Task: estimate the r2SCAN result for a Ga atom (bonded to 4 O at 1.82 to 1.86 Å) (the highest in coupling of 3 such) in amorphous gallium zinc oxide with an atomic Ga:Zn ratio of 5:1 (melt-quench model no. 1, without defects) (remark: such values missed their lab check; a learned potential made the glass).
Answer: gallium-71 quadrupolar coupling C_Q 10.0 MHz and ηQ 0.39

Q: What does r2SCAN give for interstitial N at the coincidence interface of B20 CoSi(001) with O-terminated α-quartz SiO2(0001) (one solute atom per 1.54 nm², matched at 8:7 surface cells, rotated by 0°, SiO2 strained by 2.9% and 1.8%) (remark: this method missed its lab check; an idealized interface, with no sites tried inside the SiO2; the partner has distorted; the host has moments that may be an artifact; the interface was relaxed in a higher electronic state; the conductor would break within itself first; the fracture surfaces are metastable; the bare oxygen-rich face may have a lower form)?
A: The Rice-Wang embrittlement energy per solute atom, signed negative for embrittlers and positive for cohesion enhancers, solute ending up on the CoSi fracture surface is -0.10 eV and the W_sep(segregated) − W_sep(clean) per unit area, solute on the CoSi fracture surface is -0.01 J m⁻².

Q: What does r2SCAN give for interstitial N next to interstitial N in monoclinic HfO2 (space group P21/c) (charge -1, Ci symmetry, atom: one of the defect's two N, with 1 N and 3 Hf as neighbours)?
A: The maximum eigenvalue of the atom's 3×3 on-site Hessian block (all other atoms frozen) is 109.9 eV/Å², the second-largest eigenvalue of the single-atom Hessian (all other atoms frozen) is 16.4 eV/Å² and the self-force constant along the softest principal axis with the rest of the lattice frozen is 7.81 eV/Å².

Task: estimate the RPBE + defect scattering theory result for antisite osmium on the aluminum sublattice in Al3Os2 (space group No. 139) (Wyckoff position 2a of Al) (remark: not checked against measurements).
Answer: orientationally averaged specific residual resistivity (dilute limit) 59.2 μΩ cm per at.%

Q: What does ωB97M(2)//PBE0-D3(BJ) give for the gas-phase reaction PH2(SMe) → PH2 + SMe (remark: not checked against measurements)?
A: The bond dissociation enthalpy at 298 K is 270.3 kJ mol⁻¹.

Q: What does r2SCAN with HSE06 band edges give for W on Zr's site in HfZrO4 (space group Cmmm) (remark: such peaks were too low in GaN)?
A: The PL band maximum ħω_max for radiative capture of a VBM hole in charge state +1 is 1.90 eV.

Task: estimate the r2SCAN result for oxygen-site nitrogen in monoclinic zirconium(IV) oxide (charge +4, at a 3-fold site of O, C1 symmetry, local vibrational mode: the 2nd highest of 2, an asymmetric O-N-O stretch) (remark: its lab check passed, but had no case like this).
Answer: wave number within the harmonic approximation 931 1/cm and localised-mode wavenumber in the harmonic approximation for ¹⁵N rather than ¹⁴N on the defect's N site 912 1/cm

Task: estimate the optB86b-vdW result for the ML MoS2/ML Ga2S3 vdW heterostructure (Ga2S3 in the polar α-In2Se3 phase) (2×2 overlayer on a (√3×√3)R30° polar substrate strained to fit, tetrahedral side up, substrate P↑ (toward MoS2)) (remark: not checked against measurements).
Answer: interlayer binding energy 18.30 meV/Å^2, vdW gap d_vdW (atomic plane to atomic plane) 3.360 Å and change in electrostatic potential from the vacuum below to the vacuum above 1.303 V

Task: estimate the r2SCAN result for a pair made of silicon-site arsenic and carbon-site nitrogen in 4H-carborundum (space group No. 186) (4H, q = 0, Si site (4 × C at 1.88–1.89 Å) + C site (4 × Si at 1.88–1.90 Å)).
Answer: mean Bader charge per atom for 2 C atoms lying 3.7 Å from the defect center -2.73 e and mean Bader charge per atom for 2 Si atoms lying 4.2 Å from the defect center 2.73 e

Q: What does r2SCAN+rVV10 give for Cl vacancy (V_Cl) in an unsupported BiOCl monolayer (remark: not checked against measurements)?
A: The neutral-state formation energy with gaseous Cl2 as the reference phase is 3.73 eV.

Q: What does B3LYP-D4/C-PCM give for the second transition state in the aqueous cleavage of the Ge-O bond of Ge(OH)2F-OSiH3 (a cluster model of SiGe's oxide) by HF2⁻ (3 further explicit waters, etchant at 1 mol/L, associative path; at this point: Ge-F forms and H transfer)?
A: The distance between the central Ge and the leaving O is 1.809 Å, the imag. freq. (abs. value) is 155 1/cm, the interatomic distance r(Ge-F) for the developing bond is 2.461 Å and the angle between the forming bond and the leaving-group bond is 175 °.

Task: estimate the DD-PBE0 result for the N_O defect in amorphous InGaZnO4 (O site originally coordinated by three Zn (1.92, 1.95, 2.22 Å) and one In (2.09 Å), EF at the CBM, relative to ½N2 and ½O2) (remark: a learned potential made the glass; not checked against measurements, and a related check on crystals missed; a single hole may be bound too weakly; one site in one model).
Answer: formation energy at charge 0 4.72 eV

Task: estimate the LAK on r2SCAN geometries result for hexagonal ZnO (P63mc) with Ga substituting for 6.25% of the Zn atoms (2.6×10²¹ cm⁻³) (periodically repeated neutral dopants, lattice constants fixed at the undoped r2SCAN values, no SOC) (remark: the same calculation in HSE06 missed its lab check).
Answer: Fermi energy referenced to the VBM 3.028 eV, optical band gap widening 1.792 eV, m*_opt (electrons) 0.577 m0 and unscreened plasma frequency 2.51 eV

Q: What does r2SCAN with half a core hole give for an O atom (neighbours Zn at 1.96 Å (which has 4 O), In at 2.07 Å (5 O), In at 2.08 Å (5 O)) in amorphous InGaZnO_x (In/Ga/Zn molar ratio 1/1/4) (quenched structure 4, no defects, broadening of 1 eV, energy axis shifted so the ZnO peak matches experiment) (remark: such values missed their lab check; a learned potential made the glass)?
A: The X-ray absorption onset E_onset at the O K edge (0.25 Mb criterion) is 531.04 eV, the centre of gravity of the oxygen K-edge X-ray absorption spectrum over 528–548 eV is 538.25 eV, the O K-edge XAS peak position (1st of 4 peaks) is 535.1 eV, the energy position of oxygen K-edge XANES peak 2 of 4 is 539.3 eV, the oxygen K-edge NEXAFS peak position (3rd peak out of 4) is 543.8 eV and the energy of the 4th of 4 peaks in the oxygen K-edge X-ray absorption spectrum is 546.5 eV.

Q: What does ωB97M-V/SMD//B3LYP-D4 give for HCl attack on an In(OH)2(H2O)-PH2 cluster representing InP with In–P bond rupture in aqueous medium (explicit solvation by 3 extra waters, 1 molar etchant in preassociated form, bond from metal to entering group formed first) (remark: this method missed its lab check; the change with temperature is unreliable; the metal has fewer neighbors than in many solids, so may react far more easily than its film; the metal may hold too few waters; ωB97M-V's barriers on metals are below measured ones)?
A: The activation free energy at 80 °C (largest rise from the reactants or any earlier minimum) is 95.3 kJ mol⁻¹ and the log10 k (Eyring, per bond, k in s⁻¹, 80 °C, 1 M preassociated etchant) is -1.2.

Q: What does r2SCAN+rVV10//rev-vdW-DF2 give for the cyclo[C(CH2CH3)(SiI)CHCHCHCH](a) → cyclo[C(CH2CH3)(Si)CHCHCHCH](a) + I(a) step on a NiSi2(111) slab with Si termination (remark: not checked against measurements)?
A: The ΔE_rxn (species adsorbed separately) is -0.03 eV.

Task: estimate the transition-state theory on rev-vdW-DF2//r2SCAN+rVV10 result for the reaction Hf(NMe2)4 → C8H23HfN4* + H* (by C-H scission; Hf(NMe2)4 = tetrakis(dimethylamido)hafnium) at a full inhibitor layer of bis(dimethylamino)dimethylsilane (bound by SiMe2(NMe2)2 → SiC6H17N2* + ½ H2; 1.2 per nm²), less one molecule per cell, on pristine Pt(111) (1.67 nm² surface unit cell, gas-phase pressure of 10 Pa) (remark: not checked against measurements; with estimated vibrations).
Answer: Ea(from adsorbed state, 250 °C) in the Arrhenius rate law 0.97 eV, log10 k_fwd (k_fwd in s⁻¹, adsorbed reactant) at 250 °C 3.8, lg(k_rev/s⁻¹), T = 250 °C 2.3 and log10 γ (γ = reaction probability per collision) at 250 °C 0.0

Q: What does r2SCAN give for titanium-site silicon in tausonite (strontium titanium trioxide)?
A: The number of unpaired electrons in the +2 charge state is 0.0, the number of unpaired electrons in the +1 charge state is 1 and the number of unpaired electrons in the 0 charge state is 0.0.

Task: estimate the HSE06 result for P incorporated in place of trivalent Si (bonded to three O) near the interface between SiO2 and basal-plane 4H-SiC (a-SiO2, 4.6 Å from interface 1 with the Si-terminated (0001) face of 4H-SiC) (remark: one site in one model).
Answer: total spin moment in charge state +1 1 Bohr magnetons, distance from the P atom to its nearest bonded neighbor, O, in the +1 charge state 1.525 Å, Q(P) from IAO analysis, charge state +1 1.80 e and largest Hirshfeld-projected spin on any one atom, an P atom, charge state +1 0.61 Bohr magnetons

Task: estimate the scalar-relativistic r2SCAN result for a neutral Ru atom interacting with a second neutral Ru atom in vacuum (energetically most favorable electronic state identified).
Answer: relative energy E_rel of the second-lowest vs. the lowest electronic configuration found at 0.8 Å 0.57 eV, relative energy E_rel of the second-lowest vs. the lowest electronic configuration found at 0.9 Å 0.40 eV, relative energy E_rel of the second-lowest vs. the lowest electronic configuration found at 1 Å 0.09 eV, relative energy E_rel of the second-lowest vs. the lowest electronic configuration found at 1.1 Å 0.14 eV, relative energy E_rel of the second-lowest vs. the lowest electronic configuration found at 1.2 Å 0.30 eV and relative energy E_rel of the second-lowest vs. the lowest electronic configuration found at 1.3 Å 0.11 eV

Task: estimate the RPBE//r2SCAN+rVV10 result for the removal of one surface atom as LaBr3(g) on restructured, hydroxylated h-La2O3(0001) surface bearing OH, after OH-to-Br exchange at 10.0 sites per nm² (surface area of 1.20 nm² per cell) (remark: not checked against measurements; a rebuilt layer, which a real surface needn't reach; an upper bound).
Answer: E_rem, lowest value among the sites found, any ligands sourced from the surface 1.87 eV

Task: estimate the r2SCAN ΔSCF on r2SCAN+rVV10 geometries result for a C atom (in CH3O3S; bonded to 3 H and S) of reacted MeSO3H (split into CH3O3S (on Ru) and H (on O)) on Ru(0001), with a quarter layer of O in hcp hollows (2×2) (coverage 0.99 per nm²) (remark: its lab check passed, but had no case like this; other products may be lower; the hole is probably overscreened in this small cell).
Answer: binding energy of the C 1s photoemission line (zero at the Fermi level, calibrated using one measured line) 286.45 eV

Q: What does harmonic transition-state theory on optB88-vdW//rev-vdW-DF2 give for the reaction CH2OH* → CHOH* + H* on Si-terminated TaSi2(10-12) (remark: the same calculation in rev-vdW-DF2 missed its lab check on barriers)?
A: The log10(kf/s⁻¹) at 200 °C is 2.1, the log10(kf/s⁻¹) at 300 °C is 4.1 and the log10(kf/s⁻¹) at 400 °C is 5.5.

Task: estimate the ωB97M-V/SMD//B3LYP-D4 result for the aqueous cleavage of the Si-C bond of Si(OH)3-CH3 (a cluster model of a low-k organosilicate) by acid hydrolysis with H3O⁺ (3 further explicit waters, etchant at 1 mol/L, dissociative path) (remark: this method missed its lab check; probably too high, as the hydronium must stay beside the bond).
Answer: electronic energy of the entrance-channel complex relative to the separated-reactant asymptote -39.4 kJ mol⁻¹, electronic energy of the first transition state relative to the separated reactants (Si-C breaks and H transfer) 116.4 kJ/mol, electronic energy of the intermediate relative to the separated reactants (with the bond broken and nothing in its place) 90.8 kJ/mol and electronic energy ΔE of the product complex referenced to the free reactants -109.1 kJ mol⁻¹

Q: What does B2GP-PLYP-D3(BJ)//ωB97X-D3(BJ) give for the gas-phase dissociative ionization e⁻ + GaCl(NEtMe) → Ga(NEtMe)⁺ + Cl + 2 e⁻ (remark: not checked against measurements)?
A: The thermodynamic energy threshold E_thr at 0 K is 9.81 eV.

Q: What does DD-r2SCAN give for oxygen-site arsenic in alpha-quartz silicon(IV) oxide (net magnetization 1 μB (q = +2), 0 μB (q = +1), metastable geometry for q = +1) (remark: it has rearranged away from the named sites; a lower electronic state was found; a lower state was found; such values missed their lab check)?
A: The FWHM at 0 K of the luminescence from electron capture by a centre of charge +2 is 0.61 eV and the FWHM at 0 K of the luminescence from hole capture by a centre of charge +1 is 0.59 eV.

Task: estimate the ωB97X-D3(BJ) result for the addition channel of the gas-phase MoO2F2 + Si2H6 reaction leading to Mo(SiH3O)2F2.
Answer: charge on the molybdenum centre in the product by Hirshfeld partitioning 0.95 e and reaction-centre Si charge in the product by Hirshfeld partitioning 0.39 e

Task: estimate the rev-vdW-DF2 result for atomic chlorine adsorbed on the clean (100) facet of Ni (adsorbate loading of 1.04 per nm²).
Answer: min. d(Cl–Ni), adsorbate Cl to surface Ni 2.34 Å

Task: estimate the r2SCAN+SOC + Boltzmann transport with a constant mean free path result for Ru12Sc2P7 (space group No. 174) (geometry optimized at the r²SCAN level) (remark: the same calculation in r2SCAN missed its lab check; so anisotropic that a polycrystal's value can lie far from the mean).
Answer: ordinary Hall coefficient R0 at 295 K in a weak field parallel to a (negative for electron-like carriers) 5.32 ×10⁻¹⁰ m³/C, ordinary part of the weak-field Hall coefficient at 295 K for H//c (RH < 0 if electron-like) 6.11 ×10⁻¹⁰ m³/C and low-field ordinary Hall constant at 295 K, averaged over field directions (positive if hole-like) 5.59 ×10⁻¹⁰ m³/C

Task: estimate the HSE06 result for H_i near the interfaces of ZrO2 with a SiO2 interlayer on Si(001) (1.0 Å into the Si from interface 1, the upper (001) face of Si against SiO2, bonded to 2 Si at charge +1, bonded to 1 Zr at charge -1) (remark: one site in one model; one charge is only metastable; a lower state of another sort isn't counted; its depth differs with its charge; this method missed its lab check; includes rebonding).
Answer: ΔQ between the relaxed geometries of charge states 0 and -1 10.5 amu^½ Å

Q: What does HSE06 give for Se-substitutional As in freestanding ML 2H-WSe2 (remark: depends on the cell's size; a lower bound, as the guest's own compounds aren't counted; not checked against measurements)?
A: The zero-charge defect formation energy, tungsten-rich growth conditions, solid As as reference phase is 0.87 eV and the zero-charge defect formation energy, selenium-rich growth conditions, solid As as reference phase is 1.84 eV.

Task: estimate the r2SCAN result for an O atom (bonded to 2 In and 1 Ga at 1.86 to 2.11 Å) in amorphous indium gallium oxide with an atomic In:Ga ratio of 1:2 (melt-quench model no. 1, without defects) (remark: such values missed their lab check; a learned potential made the glass).
Answer: ¹⁷O quadrupolar coupling constant C_Q 4.83 MHz and ηQ 0.47